When Ca3CdO4 (Pm-3m) is calculated with DFT-r2SCAN, the energy relative to the composition-weighted average of CaO and CdO in their Fm-3m forms is -9.816 meV/atom.